Computed values

VPt3 (Pm-3m) by DFT (PBE) → magnetic moment per atom 0.31 Bohr magnetons per atom; vs measured: saturation moment per atom 0.0253 μB (Cu3Au type, atomically ordered)
Ga2SeS, neutral S-on-Se antisite defect in a sheet, 32-atom cell by DFT (PBEsol) → geometric thickness (center to center of the outermost atoms) 4.885 Å, average outward breathing displacement of the defect's nearest neighbours -0.026 Å, maximum change in position of a host atom 0.037 Å
tetragonal SrCaPb2O6 (No. 121) by vdW-DF-cx → volume 14.8 Å3/atom
SiGeO4 (C2221) by PBE+D3(BJ) → volume 13.8 Å3/atom
hexagonal SiC (No. 187), (11-20) slab, 9.3 Å film by DFT (PBE) → calculated minimum direct energy gap 1.017 eV; vs measured: bulk SiC (cubic, F-43m): smallest direct gap 6.0 eV (300 K)
monoclinic In2Ga2AlP5 (No. 8) by DFT (PBEsol) → lattice parameter a 6.881 Å, unit-cell parameter b 3.974 Å, c-axis length 16.41 Å
cuprite Cu2O, neutral O vacancy, 48-atom cell, O-rich by DFT (PBE) (remark: doubtful) → formation energy E_f 2.18 eV
trigonal HfSiC2 (No. 156), Ga-for-Si substitution (site 1 of 2), 1 in 18 by PET-OMat-S (machine-learned potential) → substitution energy 1.31 eV